Simulation summary

Task: estimate the hybrid DFT (HSE06) result for Sr2HfS4(1 0 0) surface [No. 55] (14.6 Å thick film).
Answer: ionization potential 5.73 eV

Task: estimate the hybrid DFT (HSE06) result for ZnInNO(0 1 0) surface [No. 26] (5.8 Å thick film) (remark: doubtful: the cells may differ in a second way, such as a distortion that only some of them made, so their differences needn't come from the stated change).
Answer: ionization potential 5.91 eV

Task: estimate the HSEsol result for VCu3O6(1 0 0) surface [No. 36] (7.9 Å thick film).
Answer: ionization potential 8.09 eV

Q: What does MS1 give for a neutral Hf-on-Zr antisite defect (Hf_Zr) in a sheet of Hf3Zr2Se10 (30-atom simulation cell)?
A: The ionization potential is 5.67 eV.